Formula  Space group  System  lab value  Theory  Calculated energy band gap [eV]
V3Mo3Al2C4  P-3m1  -  -  HSE06  0.00
Ca2AuN  R-3m  -  -  r2SCAN0  2.22
ScInSb2S6  R3m, No. 160  -  -  GW (G0W0 from PBEsol)  1.11
ZrSn2Te6  R-3, No. 148  -  -  LDA  0.00
aluminum nitride  P4_2/mnm, No. 136  ε_[110] = +1.5%, uniaxial  unstrained AlN (phase not stated): band gap = 6.2 eV (298 K, second group's measurement, ±0.1 eV, optical absorption)  HSE06  5.16
Rb3AgMg4Sb4  I4mm, No. 107  -  -  HSE06  0.44
YScGa2N4  P4/mmm, No. 123  constrained to the YScIn2N4 lattice  -  revTPSS  0.00
sphalerite zinc selenide  -  uniaxial [110] strain of +4.5%, laterally clamped  unstrained ZnSe (zincblende, F-43m): band gap = 2.7 eV (298 K)  HSE06  2.12